Simulation summary

MACE-MPA-0 (machine-learned potential) run on Cu3AsS4 (Pmn2_1, orthorhombic), Co_As, site fraction 1/4 finished: substitution energy = -0.17 eV
rVV10 run on ZrBrCl (R3m, rhombohedral), ultrathin sheet, number of layers: 2 finished: conduction-band effective mass = 0.85 mₑ
r2SCAN+D3(BJ) run on Sb12Se2Te21 (R3, rhombohedral), middle impurity pair (remark: doubtful: it includes the strain energy of another functional's geometry) finished: binding energy E_b of the defect pair (negative for attraction) = 0.091 eV
r2SCAN+D3(BJ) run on HfZrS2Se2 (Pm, monoclinic), ultrathin sheet, layer count 1 finished: cleaving energy = 0.34 J/m²
PBEsol+SOC run on NiFe intermetallic (I4_1/amd, tetragonal), (001) facet, 12.4-Å-thick slab finished: net spin moment = 1.73 μB per atom
r²SCAN run on YPt2Cu intermetallic (I4/mmm, tetragonal), (100) facet, 4.1-Å-thick slab finished: work function Φ = 3.76 eV
TPSS run on lithium scandium palladium germanide (LiScPdGe) (F-43m, cubic), (110) facet, 4.4-Å-thick slab finished: work function Φ = 3.01 eV
MACE-MPA-0 (machine-learned potential) run on CuZn2Al intermetallic (I4/mmm, tetragonal), neutral Cu_Al, vs. pure elements, 36 atoms/cell finished: formation energy E_f = -0.39 eV
r²SCAN run on Pd5Zn6 intermetallic (C2/m, monoclinic), (010) facet, 12.8-Å-thick slab finished: average nearest-neighbour interatomic distance = 2.556 angstrom, film thickness (nucleus to nucleus) = 10.74 angstrom, smallest interatomic separation = 2.528 angstrom
r²SCAN run on magnesium chromium aluminum sulfide (Mg2CrAl3S8) (R-3m, rhombohedral), neutral V_Mg, simulation box of 28 atoms finished: net spin magnetisation per cell = 7.997 μB, maximum site-projected spin moment = 2.999 μB
r2SCAN+rVV10 run on MnGa12 intermetallic (Im-3, cubic), Cu_Mn, site fraction 1/4 finished: DOS within ~0.4 eV of E_F = 0.358 states/eV per atom, spin polarization P close to the Fermi level = -12.55 %, maximum site-projected spin moment = 3.474 μB
N12 run on La3Cu4P4O2 (I4/mmm, tetragonal), neutral Cu_P (4-fold site), simulation box of 26 atoms finished: DOS within ~0.4 eV of E_F = 0.188 states/eV per atom
r²SCAN run on strontium palladium nickel antimonide (SrPdNiSb2) (P4/nmm, tetragonal), (100) facet, 6.8-Å-thick slab finished: work function Φ = 3.94 eV
r2SCAN-L run on Ag3Sn (P63/mmc) finished: DOS within ~0.4 eV of E_F = 0.271 states/eV per atom
PET-OMat-S (machine-learned potential) run on scandium manganese rhodium boride (Sc2MnRh5B2) (P4/mbm, tetragonal), Co_Mn, site fraction 1/4 (remark: not the ground state) finished: substitution energy = 0.74 eV
HSE run on LaAlGe2 (Cmcm), (001) surface, 7.1 Å film finished: calculated band gap E_g = 0.00 eV
PET-MAD-S 1.6+D3(BJ) (machine-learned potential) run on ordered InTe0.5S0.5 (R3m, rhombohedral) (remark: without LO-TO splitting) finished: highest phonon wavenumber at q = 0 (without LO–TO splitting) = 249 cm-1
r²SCAN run on MgBi2 intermetallic (C2/m, monoclinic) finished: formation enthalpy = -0.04 eV/atom
HSEsol run on LiSrBi intermetallic (Pnma, orthorhombic), (100) facet, 4.0-Å-thick slab finished: E_vac − E_VBM = 3.00 eV
GGA-PBEsol run on strontium copper germanide (Sr2CuGe2) (C2/m, monoclinic), (010) facet, 8.7-Å-thick slab finished: DOS within ~0.2 eV of E_F = 0.593 states/eV per atom
r²SCAN run on InAlSe3, As substituting for Se (next to 3 Al) in a sheet, 8.33% As finished: vertical height h between the lowest and highest atoms = 6.647 angstrom, average nearest-neighbor distance at the 3-coordinate dopant site = 2.414 angstrom, areal strain based on area per atom = -1.388 %
GGA-PBEsol run on ordered Sr0.5Ca0.5O2 (C2/m, monoclinic) finished: V/N = 13.5 A^3/atom
HSE12 run on lithium nickel oxide (Li2NiO2), (0001)-oriented slab, approximately 10 Å thick finished: electron affinity χ = 0.76 eV
HSE run on AlGa2PAs2 (C2/m, monoclinic) finished: DOS within ~0.4 eV of E_F = 0.378 states/eV per atom, mixing energy relative to Al3PAs2 and Ga3PAs2 in the Immm structure = 13.19 meV/atom